Computed values

We ran r2SCAN+U+rVV10 on KCuFeCl$_{5}$ [C2/c, monoclinic] and found that its mean electron mass is 3.10 electron masses.
We ran r2SCAN+rVV10 on CaAu$_{2}$GeS$_{4}$ [I222, orthorhombic] and found that its mean electron mass is 0.31 electron masses.
When NaTlRuCl$_{6}$ [C2, monoclinic] is calculated with r2SCAN+rVV10, the mean electron mass is 39.00 electron masses.
We ran r2SCAN+rVV10 on C13H16N4O3 [P-1] and found that its mean electron mass is 6.00 electron masses.
We ran r2SCAN on Li$_{4}$InF$_{7}$ [F$\bar{4}$3m, cubic] and found that its mean electron mass is 0.74 electron masses.
When Li$_{2}$SnS$_{3}$ [C2/c, monoclinic] is calculated with r2SCAN, the mean electron mass is 1.00 electron masses.
We ran r2SCAN on Cu$_{2}$CdB$_{2}$O$_{6}$ [P2$_{1}$/c, monoclinic] and found that its mean electron mass is 29.00 electron masses.
When C$_{40}$H$_{24}$N$_{6}$O$_{8}$Zn$_{2}$ [P$\bar{1}$, triclinic] is calculated with r2SCAN+rVV10, the mean electron mass is 6.80 electron masses.
We ran r2SCAN on Cd3NaKO4 [No. 8] and found that its mean electron mass is 0.26 electron masses.
When NaP$_{4}$N$_{7}$ [Pmn2$_{1}$, orthorhombic] is calculated with r2SCAN, the mean electron mass is 1.30 electron masses.
When FrRbH2Cl4 [I422] is calculated with r2SCAN+rVV10, the mean electron mass is 0.42 electron masses.
When Sm$_{3}$OSF$_{5}$ [Pm, monoclinic] is calculated with r2SCAN, the mean electron mass is 0.68 electron masses.
When YInTe2 [C2/m] is calculated with r2SCAN+rVV10, the mean electron mass is 0.56 electron masses.
We ran r2SCAN on Sc$_{2}$(SeO$_{4}$)$_{3}$ [P2$_{1}$/c, monoclinic] and found that its mean electron mass is 1.70 electron masses.
When LiAuI$_{4}$ [P2$_{1}$/c, monoclinic] is calculated with r2SCAN+rVV10, the mean electron mass is 0.75 electron masses.
When Ba$_{3}$CrPu$_{2}$O$_{9}$ [P$\bar{3}$m1, trigonal] is calculated with r2SCAN, the mean electron mass is 17.00 electron masses.